Relaxed structures from a DFT study of these cases:
- atomic P on the Si-terminated NbSi2(10-12) surface; 1.0 P atoms/nm²
- subsurface interstitial P under the Si-terminated NbSi2(10-12) surface; 1.0 P atoms/nm²
- inward diffusion of P at the Si-terminated NbSi2(10-12) surface; 1.0 P atoms/nm²
- outward diffusion of P at the Si-terminated NbSi2(10-12) surface; 1.0 P atoms/nm²
- the transition state for diffusion of P into the Si-terminated NbSi2(10-12) surface; 1.0 P atoms/nm²

They can include metastable forms, forms that only their symmetry keeps from distorting, and reference structures, such as a clean host or a free molecule. Many lattices were held, and may come from another functional. Learned potentials proposed many of the starting structures, and made any amorphous part.

A slab (24 Nb, 1 P and 52 Si atoms), relaxed in rev-vdW-DF2 with the first 24 atoms held:
77
Lattice="9.6135 0 0 0 10.6258 0 0 0 23.9" pbc="T T F"
Si 1.15 6.619 5.537
Si 5.957 6.619 5.537
Si 3.553 10.208 5.5
Si 8.36 10.208 5.5
Si 2.403 2.51 5.987
Si 7.21 2.51 5.987
Si 3.657 5.579 6.362
Si 8.464 5.579 6.362
Nb 1.202 9.098 6.381
Nb 6.008 9.098 6.381
Nb 0 1.47 6.812
Nb 4.807 1.47 6.812
Nb 1.202 4.468 7.243
Nb 6.008 4.468 7.243
Si 3.657 7.987 7.262
Si 8.464 7.987 7.262
Si 2.403 0.43 7.637
Si 7.21 0.43 7.637
Si 3.553 3.358 8.124
Si 8.36 3.358 8.124
Si 1.15 6.947 8.087
Si 5.957 6.947 8.087
Si 0 9.874 8.573
Si 4.807 9.874 8.573
Si 1.249 2.299 8.935
Si 6.059 2.304 8.928
Nb 3.591 5.831 8.971
Nb 8.4 5.831 8.974
Nb 2.391 8.824 9.411
Nb 7.199 8.825 9.41
Nb 3.599 1.201 9.837
Nb 8.405 1.196 9.846
Si 1.242 4.71 9.827
Si 6.048 4.715 9.825
Si 4.796 7.8 10.214
Si 9.597 7.8 10.21
Si 1.132 0.089 10.728
Si 5.945 0.093 10.719
Si 3.554 3.692 10.69
Si 8.362 3.689 10.699
Si 2.386 6.615 11.144
Si 7.189 6.617 11.151
Nb 6.007 2.582 11.543
Nb 1.202 2.575 11.567
Si 3.645 9.69 11.564
Si 8.45 9.678 11.575
Nb 0.003 5.608 11.968
Nb 4.809 5.603 11.97
Si 3.66 1.476 12.438
Nb 1.183 8.564 12.39
Nb 5.977 8.574 12.407
Si 8.465 1.464 12.464
Si 2.387 4.563 12.79
Si 7.203 4.569 12.784
Si 5.983 0.401 13.307
Si 3.531 7.463 13.257
Si 8.342 7.467 13.26
Si 1.155 0.382 13.376
Si 9.599 3.335 13.79
Si 4.813 3.38 13.772
Nb 3.576 9.919 14.148
Nb 8.38 9.925 14.195
Si 1.171 6.472 14.29
Si 5.987 6.466 14.304
Nb 2.408 2.377 14.509
Nb 7.192 2.352 14.542
Nb 3.592 5.3 14.936
Nb 8.399 5.306 14.933
Si 1.201 8.905 15.009
Si 5.993 8.876 15.024
Si 4.806 1.365 15.243
Si 0.189 1.397 15.446
Si 1.171 4.425 15.7
Si 5.968 4.406 15.705
Si 3.847 7.728 15.664
Si 8.616 7.734 15.674
P 7.932 0.708 16.351

A slab (24 Nb, 1 P and 52 Si atoms), relaxed in rev-vdW-DF2 with the first 24 atoms held:
77
Lattice="9.6135 0 0 0 10.6258 0 0 0 23.9" pbc="T T F"
Si 1.15 6.619 5.537
Si 5.957 6.619 5.537
Si 3.553 10.208 5.5
Si 8.36 10.208 5.5
Si 2.403 2.51 5.987
Si 7.21 2.51 5.987
Si 3.657 5.579 6.362
Si 8.464 5.579 6.362
Nb 1.202 9.098 6.381
Nb 6.008 9.098 6.381
Nb 0 1.47 6.812
Nb 4.807 1.47 6.812
Nb 1.202 4.468 7.243
Nb 6.008 4.468 7.243
Si 3.657 7.987 7.262
Si 8.464 7.987 7.262
Si 2.403 0.43 7.637
Si 7.21 0.43 7.637
Si 3.553 3.358 8.124
Si 8.36 3.358 8.124
Si 1.15 6.947 8.087
Si 5.957 6.947 8.087
Si 0 9.874 8.573
Si 4.807 9.874 8.573
Si 1.252 2.306 8.931
Si 6.06 2.304 8.937
Nb 3.595 5.834 8.977
Nb 8.395 5.833 8.979
Nb 2.39 8.821 9.404
Nb 7.197 8.823 9.414
Nb 3.605 1.204 9.831
Nb 8.405 1.201 9.832
Si 1.253 4.718 9.826
Si 6.047 4.71 9.833
Si 4.794 7.801 10.225
Si 9.6 7.798 10.215
Si 1.138 0.096 10.722
Si 5.946 0.089 10.735
Si 3.555 3.695 10.7
Si 8.358 3.688 10.689
Si 2.397 6.626 11.167
Si 7.183 6.616 11.156
Si 3.643 9.694 11.528
Si 8.465 9.694 11.549
Nb 1.207 2.589 11.552
Nb 6.018 2.573 11.573
Nb 4.809 5.602 12.001
Nb 9.612 5.592 11.965
Si 3.655 1.473 12.435
Si 8.469 1.478 12.436
Nb 1.175 8.571 12.402
Nb 5.976 8.576 12.432
Si 2.388 4.559 12.809
Si 7.202 4.553 12.804
Si 1.2 0.405 13.317
Si 3.567 7.471 13.317
Si 8.344 7.451 13.257
Si 5.98 0.387 13.381
Si 9.607 3.321 13.805
Si 4.809 3.364 13.792
Nb 3.569 9.927 14.092
Nb 8.432 9.919 14.122
Si 1.163 6.427 14.251
Si 5.995 6.425 14.322
Nb 7.217 2.336 14.526
Nb 2.409 2.36 14.513
Nb 8.416 5.287 14.938
Nb 3.587 5.314 14.957
Si 1.142 8.849 15.022
Si 6.233 8.77 15.064
Si 0.09 1.309 15.311
Si 4.793 1.264 15.377
Si 1.167 4.385 15.704
Si 5.97 4.365 15.725
Si 8.599 7.725 15.686
Si 3.307 7.836 15.782
P 4.714 9.608 16.476

A slab (24 Nb, 1 P and 52 Si atoms), relaxed in rev-vdW-DF2 with the first 24 atoms held:
77
Lattice="9.6135 0 0 0 10.6258 0 0 0 23.9" pbc="T T F"
Si 1.15 6.619 5.537
Si 5.957 6.619 5.537
Si 3.553 10.208 5.5
Si 8.36 10.208 5.5
Si 2.403 2.51 5.987
Si 7.21 2.51 5.987
Si 3.657 5.579 6.362
Si 8.464 5.579 6.362
Nb 1.202 9.098 6.381
Nb 6.008 9.098 6.381
Nb 0 1.47 6.812
Nb 4.807 1.47 6.812
Nb 1.202 4.468 7.243
Nb 6.008 4.468 7.243
Si 3.657 7.987 7.262
Si 8.464 7.987 7.262
Si 2.403 0.43 7.637
Si 7.21 0.43 7.637
Si 3.553 3.358 8.124
Si 8.36 3.358 8.124
Si 1.15 6.947 8.087
Si 5.957 6.947 8.087
Si 0 9.874 8.573
Si 4.807 9.874 8.573
Si 1.254 2.306 8.933
Si 6.059 2.305 8.928
Nb 3.59 5.834 8.976
Nb 8.404 5.833 8.974
Nb 2.39 8.824 9.417
Nb 7.199 8.823 9.414
Nb 3.601 1.203 9.832
Nb 8.407 1.199 9.831
Si 1.247 4.718 9.829
Si 6.056 4.716 9.825
Si 4.79 7.801 10.216
Si 9.605 7.799 10.23
Si 1.135 0.093 10.733
Si 5.949 0.101 10.726
Si 3.556 3.693 10.691
Si 8.363 3.693 10.688
Si 2.389 6.625 11.161
Si 7.194 6.613 11.153
Nb 6.01 2.587 11.544
Nb 1.211 2.58 11.566
Si 3.653 9.69 11.55
Si 8.461 9.701 11.555
Nb 0.003 5.599 11.984
Nb 4.801 5.602 11.981
Si 3.651 1.475 12.437
Si 8.474 1.48 12.43
Nb 1.186 8.576 12.431
Nb 5.984 8.56 12.402
Si 2.393 4.556 12.797
Si 7.199 4.563 12.797
Si 8.353 7.469 13.248
Si 1.177 0.392 13.347
Si 5.977 0.384 13.326
Si 3.524 7.466 13.313
Si 4.812 3.335 13.785
Si 9.611 3.339 13.797
Nb 8.351 9.932 14.134
Si 6.019 6.425 14.237
Nb 3.586 9.918 14.154
Si 1.205 6.422 14.291
Nb 7.212 2.348 14.498
Nb 2.398 2.356 14.514
Nb 3.617 5.283 14.934
Nb 8.407 5.295 14.948
Si 5.935 8.831 15.038
Si 0.888 8.789 15.073
Si 0.03 1.333 15.306
Si 4.885 1.331 15.292
Si 1.164 4.372 15.716
Si 5.982 4.386 15.707
Si 8.162 7.738 15.675
Si 3.858 7.702 15.81
P 2.487 9.395 16.471

A slab (24 Nb, 1 P and 52 Si atoms), relaxed in rev-vdW-DF2 with the first 24 atoms held:
77
Lattice="9.6135 0 0 0 10.6258 0 0 0 23.9" pbc="T T F"
Si 1.15 6.619 5.537
Si 5.957 6.619 5.537
Si 3.553 10.208 5.5
Si 8.36 10.208 5.5
Si 2.403 2.51 5.987
Si 7.21 2.51 5.987
Si 3.657 5.579 6.362
Si 8.464 5.579 6.362
Nb 1.202 9.098 6.381
Nb 6.008 9.098 6.381
Nb 0 1.47 6.812
Nb 4.807 1.47 6.812
Nb 1.202 4.468 7.243
Nb 6.008 4.468 7.243
Si 3.657 7.987 7.262
Si 8.464 7.987 7.262
Si 2.403 0.43 7.637
Si 7.21 0.43 7.637
Si 3.553 3.358 8.124
Si 8.36 3.358 8.124
Si 1.15 6.947 8.087
Si 5.957 6.947 8.087
Si 0 9.874 8.573
Si 4.807 9.874 8.573
Si 1.253 2.307 8.938
Si 6.069 2.314 8.931
Nb 3.587 5.827 8.976
Nb 8.403 5.84 8.988
Nb 2.373 8.808 9.383
Nb 7.205 8.823 9.424
Nb 3.606 1.224 9.834
Nb 8.415 1.2 9.844
Si 1.22 4.715 9.828
Si 6.059 4.718 9.819
Si 4.809 7.755 10.216
Si 0 7.807 10.27
Si 1.148 0.082 10.733
Si 5.994 0.12 10.705
Si 3.526 3.705 10.698
Si 8.358 3.698 10.7
Si 2.34 6.637 11.112
Si 7.192 6.616 11.174
Si 3.719 9.75 11.277
Nb 1.179 2.585 11.587
Nb 5.99 2.6 11.575
Si 8.465 9.699 11.572
Nb 4.808 5.582 11.951
Nb 9.602 5.609 11.998
Si 3.643 1.612 12.422
Nb 5.962 8.582 12.423
Si 8.438 1.504 12.457
Nb 1.234 8.616 12.555
Si 2.365 4.552 12.836
Si 7.2 4.56 12.805
Si 1.057 0.471 13.32
Si 6.048 0.458 13.312
Si 3.381 7.163 13.281
Si 8.332 7.471 13.314
P 3.746 9.363 13.427
Si 4.797 3.376 13.847
Si 9.598 3.294 13.886
Nb 8.315 9.942 14.142
Si 1.103 6.469 14.344
Si 5.937 6.476 14.263
Nb 2.401 2.375 14.54
Nb 7.182 2.376 14.548
Nb 3.573 5.342 14.999
Nb 8.357 5.291 14.971
Si 5.98 8.924 15.151
Si 0.828 8.808 15.354
Nb 2.88 10.32 15.394
Si 0.148 1.161 15.454
Si 4.891 1.399 15.452
Si 1.135 4.412 15.747
Si 5.949 4.447 15.749
Si 8.305 7.753 15.756
Si 3.778 7.776 15.864

A slab (24 Nb, 1 P and 52 Si atoms), relaxed in rev-vdW-DF2 with the first 24 atoms held:
77
Lattice="9.6135 0 0 0 10.6258 0 0 0 23.9" pbc="T T F"
Si 1.15 6.619 5.537
Si 5.957 6.619 5.537
Si 3.553 10.208 5.5
Si 8.36 10.208 5.5
Si 2.403 2.51 5.987
Si 7.21 2.51 5.987
Si 3.657 5.579 6.362
Si 8.464 5.579 6.362
Nb 1.202 9.098 6.381
Nb 6.008 9.098 6.381
Nb 0 1.47 6.812
Nb 4.807 1.47 6.812
Nb 1.202 4.468 7.243
Nb 6.008 4.468 7.243
Si 3.657 7.987 7.262
Si 8.464 7.987 7.262
Si 2.403 0.43 7.637
Si 7.21 0.43 7.637
Si 3.553 3.358 8.124
Si 8.36 3.358 8.124
Si 1.15 6.947 8.087
Si 5.957 6.947 8.087
Si 0 9.874 8.573
Si 4.807 9.874 8.573
Si 1.254 2.306 8.928
Si 6.068 2.305 8.92
Nb 3.589 5.833 8.979
Nb 8.399 5.834 8.974
Nb 2.395 8.82 9.425
Nb 7.204 8.814 9.419
Nb 8.412 1.203 9.831
Si 1.236 4.725 9.834
Si 6.04 4.716 9.816
Nb 3.599 1.196 9.854
Si 4.798 7.806 10.23
Si 9.605 7.812 10.204
Si 1.148 0.093 10.733
Si 5.95 0.088 10.679
Si 3.537 3.687 10.682
Si 8.376 3.696 10.685
Si 7.162 6.603 11.118
Si 2.379 6.628 11.155
Si 8.474 9.724 11.534
Nb 1.199 2.582 11.562
Nb 6.024 2.572 11.553
Si 3.657 9.675 11.576
Nb 4.789 5.603 11.968
Nb 9.588 5.641 11.999
Si 8.48 1.479 12.439
Nb 1.155 8.555 12.43
Nb 6.035 8.567 12.438
Si 3.634 1.446 12.479
Si 2.358 4.562 12.799
Si 7.193 4.56 12.779
Si 5.947 0.435 13.187
Si 3.536 7.467 13.296
P 8.348 7.483 13.279
Si 1.192 0.382 13.368
Si 4.755 3.402 13.593
Si 9.574 3.34 13.8
Nb 8.354 9.921 14.135
Si 5.946 6.415 14.243
Nb 3.635 9.899 14.167
Si 1.248 6.497 14.323
Nb 7.187 2.327 14.536
Nb 2.352 2.396 14.517
Nb 8.422 5.378 14.882
Nb 3.605 5.271 14.953
Si 6.047 8.741 15.108
Si 1.229 9.013 15.07
Si 0.049 1.342 15.325
Si 5.696 0.47 15.552
Si 1.117 4.433 15.695
Si 3.926 7.676 15.724
Si 8.739 7.778 15.675
Si 4.649 2.657 15.848
Si 6.152 4.494 15.775

A slab (24 Nb, 1 P and 52 Si atoms), relaxed in rev-vdW-DF2 with the first 24 atoms held:
77
Lattice="9.6135 0 0 0 10.6258 0 0 0 23.9" pbc="T T F"
Si 1.15 6.619 5.537
Si 5.957 6.619 5.537
Si 3.553 10.208 5.5
Si 8.36 10.208 5.5
Si 2.403 2.51 5.987
Si 7.21 2.51 5.987
Si 3.657 5.579 6.362
Si 8.464 5.579 6.362
Nb 1.202 9.098 6.381
Nb 6.008 9.098 6.381
Nb 0 1.47 6.812
Nb 4.807 1.47 6.812
Nb 1.202 4.468 7.243
Nb 6.008 4.468 7.243
Si 3.657 7.987 7.262
Si 8.464 7.987 7.262
Si 2.403 0.43 7.637
Si 7.21 0.43 7.637
Si 3.553 3.358 8.124
Si 8.36 3.358 8.124
Si 1.15 6.947 8.087
Si 5.957 6.947 8.087
Si 0 9.874 8.573
Si 4.807 9.874 8.573
Si 1.29 2.294 8.925
Si 6.066 2.223 8.958
Nb 8.4 5.822 9.014
Nb 3.567 5.86 8.987
Nb 2.401 8.836 9.426
Nb 7.197 8.869 9.407
Si 5.649 4.55 9.683
Si 1.309 4.77 9.842
Nb 3.59 1.201 9.859
Nb 8.385 1.154 9.857
Si 0.051 7.833 10.202
Si 4.81 7.817 10.249
Si 8.823 3.537 10.503
Si 1.139 0.099 10.75
Si 5.921 0.102 10.77
Si 3.523 3.691 10.787
P 7.231 4.891 11.236
Si 2.405 6.635 11.203
Si 7.461 7.1 11.202
Nb 1.246 2.577 11.621
Nb 6.002 2.61 11.606
Si 3.631 9.699 11.59
Si 8.472 9.731 11.612
Nb 0.006 5.638 12.018
Nb 4.832 5.64 12.044
Nb 1.176 8.575 12.444
Si 3.669 1.476 12.479
Si 8.459 1.508 12.495
Nb 5.94 8.603 12.497
Si 2.377 4.583 12.877
Si 3.511 7.47 13.335
Si 1.153 0.396 13.391
Si 5.967 0.422 13.376
Si 6.789 4.474 13.425
Si 8.345 7.449 13.437
Si 9.578 3.356 13.868
Si 4.733 3.249 13.96
Nb 3.575 9.934 14.173
Nb 8.378 9.933 14.19
Si 1.186 6.501 14.359
Si 5.945 6.574 14.48
Nb 2.378 2.331 14.566
Nb 7.199 2.278 14.641
Nb 3.591 5.319 15.006
Nb 8.43 5.352 15.067
Si 1.216 8.982 15.075
Si 5.985 9.046 15.137
Si 4.875 1.235 15.434
Si 0.058 1.332 15.38
Si 1.189 4.413 15.75
Si 3.863 7.769 15.742
Si 8.768 7.79 15.802
Si 5.949 4.397 15.882

A slab (24 Nb, 1 P and 52 Si atoms), relaxed in rev-vdW-DF2 with the first 24 atoms held:
77
Lattice="9.6135 0 0 0 10.6258 0 0 0 23.9" pbc="T T F"
Si 1.15 6.619 5.537
Si 5.957 6.619 5.537
Si 3.553 10.208 5.5
Si 8.36 10.208 5.5
Si 2.403 2.51 5.987
Si 7.21 2.51 5.987
Si 3.657 5.579 6.362
Si 8.464 5.579 6.362
Nb 1.202 9.098 6.381
Nb 6.008 9.098 6.381
Nb 0 1.47 6.812
Nb 4.807 1.47 6.812
Nb 1.202 4.468 7.243
Nb 6.008 4.468 7.243
Si 3.657 7.987 7.262
Si 8.464 7.987 7.262
Si 2.403 0.43 7.637
Si 7.21 0.43 7.637
Si 3.553 3.358 8.124
Si 8.36 3.358 8.124
Si 1.15 6.947 8.087
Si 5.957 6.947 8.087
Si 0 9.874 8.573
Si 4.807 9.874 8.573
Si 6.075 2.335 8.915
Si 1.282 2.417 8.883
Nb 3.55 5.84 9.009
Nb 8.384 5.834 9.008
Nb 2.418 8.831 9.438
Nb 7.202 8.792 9.424
Nb 3.663 1.245 9.781
Si 6.018 4.726 9.84
Nb 8.427 1.192 9.851
Si 1.197 4.735 9.868
Si 4.814 7.735 10.237
Si 1.222 0.38 10.306
Si 9.603 7.762 10.336
Si 6.109 0.171 10.637
Si 3.517 3.694 10.696
Si 8.321 3.674 10.713
Si 2.287 6.59 11.228
Si 7.136 6.583 11.179
Si 4.062 9.824 11.37
Nb 1.162 2.583 11.597
Nb 5.983 2.583 11.567
Si 8.365 9.586 11.628
P 1.946 9.58 11.843
Nb 4.734 5.566 12.003
Nb 9.531 5.531 12.059
Si 3.645 1.534 12.419
Si 8.448 1.415 12.46
Nb 5.902 8.524 12.484
Si 2.386 4.448 12.866
Si 7.125 4.492 12.869
Nb 0.716 8.116 13.047
Si 5.906 0.406 13.244
Si 3.335 7.323 13.434
Si 0.956 0.439 13.455
Si 7.936 7.295 13.522
Si 4.772 3.252 13.843
Si 9.573 3.264 13.86
Nb 3.425 9.877 13.994
Nb 8.257 9.882 14.181
Si 5.847 6.314 14.288
Nb 7.169 2.238 14.546
Si 1.212 6.086 14.474
Nb 2.366 2.231 14.55
Nb 3.577 5.173 15.036
Nb 8.353 5.196 15.031
Si 5.838 9.252 15.157
Si 4.816 1.151 15.337
Si 1.126 9.491 15.456
Si 9.579 1.248 15.553
Si 4.13 7.675 15.727
Si 9.166 7.697 15.673
Si 5.968 4.269 15.773
Si 1.099 4.132 15.889

A slab (24 Nb, 1 P and 52 Si atoms), relaxed in rev-vdW-DF2 with the first 24 atoms held:
77
Lattice="9.6135 0 0 0 10.6258 0 0 0 23.9" pbc="T T F"
Si 1.15 6.619 5.537
Si 5.957 6.619 5.537
Si 3.553 10.208 5.5
Si 8.36 10.208 5.5
Si 2.403 2.51 5.987
Si 7.21 2.51 5.987
Si 3.657 5.579 6.362
Si 8.464 5.579 6.362
Nb 1.202 9.098 6.381
Nb 6.008 9.098 6.381
Nb 0 1.47 6.812
Nb 4.807 1.47 6.812
Nb 1.202 4.468 7.243
Nb 6.008 4.468 7.243
Si 3.657 7.987 7.262
Si 8.464 7.987 7.262
Si 2.403 0.43 7.637
Si 7.21 0.43 7.637
Si 3.553 3.358 8.124
Si 8.36 3.358 8.124
Si 1.15 6.947 8.087
Si 5.957 6.947 8.087
Si 0 9.874 8.573
Si 4.807 9.874 8.573
Si 1.26 2.307 8.92
Si 6.057 2.308 8.925
Nb 3.588 5.833 8.979
Nb 8.397 5.833 8.978
Nb 7.198 8.82 9.426
Nb 2.41 8.83 9.458
Nb 3.598 1.175 9.849
Nb 8.403 1.201 9.849
Si 1.235 4.719 9.82
Si 6.047 4.722 9.824
Si 4.813 7.776 10.202
Si 9.604 7.802 10.223
Si 1.107 0.109 10.671
Si 5.975 0.113 10.719
Si 3.554 3.687 10.674
Si 8.342 3.686 10.68
Si 2.369 6.601 11.155
Si 7.189 6.63 11.159
P 3.682 9.704 11.55
Nb 1.213 2.576 11.555
Nb 5.993 2.586 11.557
Si 8.458 9.676 11.575
Nb 4.794 5.602 11.974
Nb 9.594 5.6 11.964
Si 3.673 1.508 12.45
Nb 1.216 8.595 12.403
Nb 5.964 8.588 12.399
Si 8.43 1.45 12.476
Si 2.397 4.566 12.793
Si 7.165 4.561 12.798
Si 1.116 0.45 13.195
Si 3.531 7.448 13.278
Si 8.34 7.468 13.292
Si 6.002 0.391 13.383
Si 9.56 3.406 13.594
Si 4.774 3.347 13.807
Nb 3.544 9.943 14.088
Si 1.162 6.417 14.215
Nb 8.433 9.899 14.167
Si 6.014 6.502 14.278
Nb 2.377 2.328 14.541
Nb 7.161 2.402 14.518
Nb 3.61 5.344 14.938
Nb 8.414 5.279 14.943
Si 6.001 8.985 15.04
Si 1.267 8.747 15.076
Si 4.852 1.357 15.332
Si 0.886 0.465 15.563
Si 5.936 4.451 15.698
Si 8.764 7.68 15.711
Si 3.873 7.785 15.679
Si 9.451 2.653 15.845
Si 1.325 4.502 15.786

A slab (24 Nb, 1 P and 52 Si atoms), relaxed in rev-vdW-DF2 with the first 24 atoms held:
77
Lattice="9.6135 0 0 0 10.6258 0 0 0 23.9" pbc="T T F"
Si 1.15 6.619 5.537
Si 5.957 6.619 5.537
Si 3.553 10.208 5.5
Si 8.36 10.208 5.5
Si 2.403 2.51 5.987
Si 7.21 2.51 5.987
Si 3.657 5.579 6.362
Si 8.464 5.579 6.362
Nb 1.202 9.098 6.381
Nb 6.008 9.098 6.381
Nb 0 1.47 6.812
Nb 4.807 1.47 6.812
Nb 1.202 4.468 7.243
Nb 6.008 4.468 7.243
Si 3.657 7.987 7.262
Si 8.464 7.987 7.262
Si 2.403 0.43 7.637
Si 7.21 0.43 7.637
Si 3.553 3.358 8.124
Si 8.36 3.358 8.124
Si 1.15 6.947 8.087
Si 5.957 6.947 8.087
Si 0 9.874 8.573
Si 4.807 9.874 8.573
Si 1.262 2.295 8.942
Si 6.067 2.305 8.921
Nb 3.587 5.834 8.989
Nb 8.405 5.837 8.978
Nb 2.397 8.822 9.417
Nb 7.203 8.822 9.42
Nb 3.602 1.194 9.835
Nb 8.418 1.205 9.787
Si 1.245 4.706 9.834
Si 6.043 4.731 9.813
Si 0.017 7.812 10.249
Si 4.789 7.811 10.221
Si 5.918 0.084 10.721
Si 3.542 3.678 10.68
Si 8.339 3.701 10.679
Si 1.164 0.077 10.77
Si 7.19 6.624 11.151
Si 2.365 6.668 11.16
Nb 5.954 2.603 11.531
Si 8.489 9.673 11.544
Nb 1.184 2.555 11.61
Si 3.625 9.686 11.598
Nb 9.611 5.639 11.948
Nb 4.799 5.609 11.967
Si 8.183 1.424 12.237
Nb 6.01 8.561 12.41
Si 3.597 1.428 12.456
Nb 1.161 8.584 12.541
Si 2.456 4.568 12.768
Si 7.171 4.568 12.789
Si 5.997 0.397 13.317
Si 8.354 7.427 13.302
Si 3.514 7.474 13.303
Si 0.125 3.69 13.669
P 0.193 1.336 13.803
Si 4.798 3.292 13.801
Nb 8.406 9.885 14.101
Si 1.229 6.406 14.242
Nb 3.766 9.918 14.194
Si 5.95 6.45 14.265
Nb 7.276 2.37 14.474
Nb 2.392 2.289 14.578
Si 1.392 10.317 14.8
Nb 3.631 5.274 14.949
Nb 8.373 5.237 14.986
Si 6.024 8.925 15.062
Si 5 1.334 15.346
Si 0.604 8.325 15.63
Si 5.967 4.359 15.695
Si 3.899 7.69 15.707
Si 1.305 4.495 15.839
Si 7.939 7.638 15.776
Si 9.489 2.552 15.954

A slab (24 Nb, 1 P and 52 Si atoms), relaxed in rev-vdW-DF2 with the first 24 atoms held:
77
Lattice="9.6135 0 0 0 10.6258 0 0 0 23.9" pbc="T T F"
Si 1.15 6.619 5.537
Si 5.957 6.619 5.537
Si 3.553 10.208 5.5
Si 8.36 10.208 5.5
Si 2.403 2.51 5.987
Si 7.21 2.51 5.987
Si 3.657 5.579 6.362
Si 8.464 5.579 6.362
Nb 1.202 9.098 6.381
Nb 6.008 9.098 6.381
Nb 0 1.47 6.812
Nb 4.807 1.47 6.812
Nb 1.202 4.468 7.243
Nb 6.008 4.468 7.243
Si 3.657 7.987 7.262
Si 8.464 7.987 7.262
Si 2.403 0.43 7.637
Si 7.21 0.43 7.637
Si 3.553 3.358 8.124
Si 8.36 3.358 8.124
Si 1.15 6.947 8.087
Si 5.957 6.947 8.087
Si 0 9.874 8.573
Si 4.807 9.874 8.573
Si 1.262 2.3 8.939
Si 6.056 2.296 8.947
Nb 3.596 5.835 8.97
Nb 8.406 5.825 8.977
Nb 2.386 8.841 9.4
Nb 7.199 8.827 9.411
Nb 3.612 1.195 9.825
Si 1.239 4.718 9.812
Si 6.056 4.717 9.823
Nb 8.411 1.2 9.856
Si 4.803 7.798 10.209
Si 9.601 7.815 10.24
Si 1.136 0.101 10.722
Si 5.949 0.096 10.714
Si 3.592 3.673 10.68
Si 8.326 3.679 10.706
Si 7.192 6.628 11.131
Si 2.352 6.74 11.07
Si 3.663 9.668 11.533
Nb 1.226 2.623 11.607
Nb 5.961 2.57 11.595
Si 8.461 9.673 11.56
Nb 4.799 5.632 11.939
Nb 9.59 5.597 11.946
Nb 5.998 8.546 12.408
Si 3.608 1.411 12.454
Si 8.494 1.449 12.47
Nb 1.174 8.602 12.497
Si 2.428 4.826 12.565
Si 7.131 4.549 12.813
Si 5.972 0.38 13.292
Si 1.181 0.464 13.348
Si 3.491 7.431 13.301
Si 8.319 7.438 13.321
Si 9.436 3.454 13.683
Si 4.824 3.131 13.975
P 2.114 3.096 14.067
Nb 3.593 9.898 14.124
Nb 8.342 9.906 14.116
Si 1.168 6.433 14.191
Si 5.971 6.434 14.266
Nb 7.247 2.294 14.551
Nb 3.554 5.204 14.888
Nb 8.386 5.321 14.949
Si 6.003 9.019 15.084
Si 1.19 9.362 15.227
Si 9.6 1.089 15.548
Si 5.189 0.966 15.553
Nb 2.54 1.326 15.582
Si 5.981 4.43 15.73
Si 4.077 7.634 15.679
Si 9.04 7.762 15.672
Si 1.16 4.561 15.839

A slab (24 Nb, 1 P and 52 Si atoms), relaxed in rev-vdW-DF2 with the first 24 atoms held:
77
Lattice="9.6135 0 0 0 10.6258 0 0 0 23.9" pbc="T T F"
Si 1.15 6.619 5.537
Si 5.957 6.619 5.537
Si 3.553 10.208 5.5
Si 8.36 10.208 5.5
Si 2.403 2.51 5.987
Si 7.21 2.51 5.987
Si 3.657 5.579 6.362
Si 8.464 5.579 6.362
Nb 1.202 9.098 6.381
Nb 6.008 9.098 6.381
Nb 0 1.47 6.812
Nb 4.807 1.47 6.812
Nb 1.202 4.468 7.243
Nb 6.008 4.468 7.243
Si 3.657 7.987 7.262
Si 8.464 7.987 7.262
Si 2.403 0.43 7.637
Si 7.21 0.43 7.637
Si 3.553 3.358 8.124
Si 8.36 3.358 8.124
Si 1.15 6.947 8.087
Si 5.957 6.947 8.087
Si 0 9.874 8.573
Si 4.807 9.874 8.573
Si 1.255 2.303 8.928
Si 6.061 2.302 8.935
Nb 3.599 5.831 8.975
Nb 8.4 5.834 8.977
Nb 2.389 8.827 9.414
Nb 7.198 8.823 9.418
Nb 3.596 1.195 9.836
Nb 8.406 1.199 9.839
Si 1.242 4.711 9.824
Si 6.052 4.714 9.828
Si 4.796 7.808 10.217
Si 9.606 7.811 10.224
Si 1.14 0.098 10.72
Si 5.948 0.103 10.726
Si 3.562 3.684 10.675
Si 8.351 3.691 10.691
Si 2.384 6.622 11.116
Si 7.178 6.62 11.143
Nb 1.201 2.587 11.558
Nb 6.006 2.593 11.568
Si 3.653 9.698 11.565
Si 8.458 9.7 11.568
Nb 4.801 5.604 11.972
Nb 9.61 5.599 11.989
Si 3.678 1.485 12.438
Si 8.466 1.487 12.444
Nb 1.188 8.56 12.434
Nb 5.98 8.567 12.416
Si 2.436 4.501 12.797
Si 7.19 4.562 12.815
Si 8.327 7.49 13.223
Si 1.192 0.417 13.306
Si 5.992 0.413 13.319
Si 3.542 7.477 13.253
Si 9.604 3.349 13.775
Si 4.797 3.354 13.832
P 1.288 6.45 13.965
Nb 3.573 9.919 14.159
Nb 8.407 9.917 14.17
Si 5.974 6.48 14.29
Nb 2.406 2.322 14.547
Nb 7.208 2.36 14.521
Nb 8.435 5.321 14.956
Nb 3.548 5.352 14.966
Si 5.998 9.03 15.047
Si 1.167 9.091 15.106
Si 0.055 1.312 15.311
Si 4.879 1.322 15.325
Si 8.219 7.759 15.649
Si 5.977 4.428 15.707
Si 4.031 7.757 15.667
Si 1.107 4.14 15.837
Si 1.146 6.604 16.22
